We ran LDA on In2Al2PSb3 [Pmm2] and found that its calculated bandgap is 0.21 eV.

When Ta5Nb [Cmmm] is calculated with HSE06, the calculated bandgap is 0.00 eV.

We ran AM05 on LaPdGe2Si [I4mm] and found that its electronic density of states near the Fermi level (within about 0.2 eV) is 0.265 states/eV per atom.

When TaWV2S8 [Pmm2] (+1.6% equibiaxial strain in (010)) is calculated with r²SCAN+D3(BJ), the lattice parameter along the a axis is 3.267 angstrom, the unit-cell edge length b is 12.08 angstrom, the cell parameter along the c axis is 5.664 angstrom, the ρ is 5.370 g/cm^3, the mean NN distance is 2.399 angstrom and the shortest V nearest-neighbour distance is 2.373 angstrom.

When GaAl2As3 [P31m] is calculated with r2SCAN, the reciprocal of the direction-averaged inverse hole effective mass is 0.263 m0.

When CsRb2Ir3S6 [Cm] (-2% equibiaxial strain in (001)) is calculated with HSE06, the calculated bandgap is 2.34 eV.

When CF5NS2 [P-1] (at 4 GPa) is calculated with PBE0, the calculated minimum direct band gap is 5.076 eV.

We ran r²SCAN+SOC on Ba2Er2O5 [C2/m] and found that its maximum site-projected spin moment is 2.860 μB and its largest single-atom μ_orb (magnitude) is 0.945 μB.